Simulation summary

ordered TiNiCuIn0.5Ga0.5 (space group P-4m2)
functional: r2SCAN meta-GGA
optical absorption per unit volume of a small spherical particle in water between 400 and 700 nm: 11 μm²/μm³
optical absorption per unit volume of a small spherical particle in water between 700 and 1350 nm: 5.9 μm²/μm³

Pb2GdAl3O8 (space group Pn-3m)
functional: r2SCAN meta-GGA
effective density of states in the valence band at 300 K: 2e+20 cm^-3
energy offset ΔE to the next same-spin valence band: 0.00 eV
E_VBM − E_VBM(opposite spin): 0.06 eV

K3Sm3NpS8 (space group R-3m)
functional: HSE06 hybrid DFT
remark: 4f levels left out
calculated smallest direct band-gap energy E_g,dir: 3.06 eV

C32H36N2 (space group P-1)
functional: r²SCAN+rVV10
average volume of carbon atoms by Bader partitioning: 9.9 Å^3
average volume of hydrogen atoms by Bader partitioning: 6.8 Å^3
average volume of nitrogen atoms by Bader partitioning: 10.9 Å^3

Nb4FeGe (space group P4/mcc)
functional: r2SCAN meta-GGA
calculated E_g: 0.00 eV

LaCuZn4 (space group P-6m2)
functional: r2SCAN meta-GGA
reflectivity (450 nm): 63 %
reflectivity (550 nm): 58 %
reflectivity (633 nm): 56 %
reflectivity (650 nm): 56 %

Rb2H2Se (space group C2/c)
functional: r²SCAN+rVV10
average volume of rubidium atoms by Bader partitioning: 29.3 Å^3
average volume of hydrogen atoms by Bader partitioning: 9.5 Å^3
average volume of selenium atoms by Bader partitioning: 48.6 Å^3

Li2RhGe2 (space group R-3m)
functional: r2SCAN meta-GGA
electric field gradient V_zz at Ge: 11.0 ×10²¹ V/m²
η of the EFG at Ge: 0.00
Ge quadrupolar coupling magnitude: 52.3 MHz
highest-frequency Ge NQR line: 8.71 MHz

Y4Cu5As8 (space group Amm2)
functional: r2SCAN meta-GGA
average volume of yttrium atoms by Bader partitioning: 15.2 Å^3
average volume of copper atoms by Bader partitioning: 13.2 Å^3
average volume of arsenic atoms by Bader partitioning: 23.1 Å^3

Co2RhGa3 (space group P4/mmm)
functional: r2SCAN meta-GGA
bulk modulus B_0: 194 GPa

TlAgInCl6 (space group C2)
functional: r²SCAN+rVV10
ΔE_hull: 59 meV atom⁻¹
cohesive energy per atom: 2.88 eV/atom
theoretical density: 4.15 g cm⁻³
ΔE_f with SOC: -1.075 eV/atom

YMn2BC (space group Cm)
functional: r2SCAN meta-GGA
mean energy of the filled carbon 2p states measured from the Fermi level: -3.14 eV